Calculated properties

the Fe-Pt-Ni compound Fe2PtNi (No. 25) was studied in r2SCAN (remark: doubtful: it includes the strain energy of another functional's geometry), where its ΔEf equals -0.22 eV per atom.
magnesium cadmium oxide (MgCd2O3) (No. 164) was studied in HSE06@PBE, where its theoretical min. direct gap equals 1.876 eV.
ZnHgS2 (P4/mmm) was studied in PBE (remark: without LO-TO splitting), where its highest Γ-point phonon frequency equals 279 cm⁻¹.
Within SevenNet-0+D3(BJ) (machine-learned potential), Bi3SbTe6 (No. 6) (+1.5% isotropic strain within the (001) plane) is found to have an E_strain of 1.933 meV/atom and an average in-plane stress (σxx + σyy)/2 (tensile > 0) of 0.611 GPa.
A sheet of GaTe was studied in SCAN (remark: without LO-TO splitting), where its highest Γ-point phonon frequency equals 290 cm⁻¹.
ordered VMoGe1.5Si2.5 (No. 38) was studied in r2SCAN, where its density of states within about 0.4 eV of the Fermi energy equals 0.338 states/eV per atom.
Within MS2, the Fe-Pt compound FePt2 (No. 139) is found to have a magnetization M of 1.23 μ_B/atom.
Within PBE, the Ni-Au-Sn compound Ni2AuSn (No. 123) is found to have a ΔEf of -0.09 eV per atom.
hafnium titanium molybdenum silicide (HfTi2MoSi8) (No. 6) was studied in r2SCAN, where its density of states within about 0.4 eV of the Fermi energy equals 0.401 states/eV per atom.
InGa2SbN4 (P-42m) was studied in LDA, where its lowest Γ-point phonon frequency excluding acoustic modes (imaginary reported as negative) equals 87.50 cm⁻¹.
potassium silver sulfide (K5AgS3) (No. 189) was studied in HSE06@PBE, where its theoretical min. direct gap equals 2.197 eV.
Within MACE-MPA-0+D3(BJ) (machine-learned potential), ordered In0.25Ga0.75Se0.5S0.5 (No. 156) is found to have a C44 of 14.41 GPa.
chalcopyrite AgInS2 (I-42d) was studied in SevenNet-l3i5 (machine-learned potential) (remark: without LO-TO splitting), where its highest Γ-point phonon frequency equals 295 cm⁻¹.
the Co-Al compound CoAl7 (No. 47) was studied in PBEsol, where its V/N equals 14.8 Å^3/atom.
Within rVV10, Al2B2N3As (No. 187) (lattice fixed to that of Al2B2N3P) is found to have a theoretical band gap of 0.00 eV.
ordered Sb2S0.5Te2.5 (No. 6) (uniaxial [001] strain of +3%, laterally clamped) was studied in PBE0, where its theoretical min. direct gap equals 1.231 eV.
Within PBEsol, indium gallium aluminum nitride (InGaAlN3) (No. 156) (uniaxial [0001] strain of +2.4%, laterally clamped) is found to have a mean distance to the closest neighbouring atom of 1.972 Å, a shortest Ga–X distance (X in the first shell) of 1.981 Å and a longest Ga bond length in the first coordination shell of 1.996 Å.
ordered Zr0.5Ti0.5Si (No. 26) was studied in r2SCAN (remark: doubtful: it includes the strain energy of another functional's geometry), where its ΔEf equals -0.85 eV per atom.
Within PBE, a nanosheet of BiSnSbTe4 (+3% in-plane biaxial strain) is found to have an ionisation energy of 5.25 eV.
VNbO4 (P21/c) was studied in PBEsol, where its a-axis length equals 5.527 Å, its lattice parameter b equals 4.702 Å, its c equals 5.538 Å, its volumetric mass density equals 5.330 g/cc, its mean distance to the closest neighbouring atom equals 1.974 Å and its conventional unit cell angle β equals 115.9 deg.
Ag2InSn (Cmmm) (-1% biaxial strain in the (010) plane) was studied in PET-MAD-S 1.6 (machine-learned potential), where its V/N equals 20.7 Å^3/atom.
the Ba-Ag compound Ba3Ag2 (No. 148) (uniaxial [11-20] strain of +2%) was studied in MACE-MPA-0 (machine-learned potential), where its E_strain equals 0.786 meV/atom and its σ (uniaxial, tension positive) equals 0.301 GPa.
Within revTPSS, SnTiBiLiO6 (No. 146) (uniaxial [11-20] strain of +2.25%) is found to have an electron effective mass of 1.64 m₀.
Within PBEsol, manganese zirconium lead oxide (Mn2ZrPbO6) (No. 146) is found to have a V/N of 11.7 Å^3/atom.